DFT results

With MACE-MPA-0 (machine-learned potential), we obtain for Ba2Mg2OP2 [I4/mmm, no. 139] a shear modulus (Hill average) of 32.53 GPa, a Young's modulus (Hill average) of 79.69 GPa, an elastic constant C11 of 99.96 GPa, an elastic constant C12 of 46.64 GPa, an elastic constant C13 of 23.39 GPa and an elastic constant C33 of 65.78 GPa.